We ran optB88-vdW//rev-vdW-DF2 on cyclo[C(CH₂)CCCHCH(O)](ads) on Ir(100) (remark: the same calculation in rev-vdW-DF2 missed its lab check) and found that its E_form (ref. CH₄(g), H₂O(g), H₂(g)) is 6.53 eV.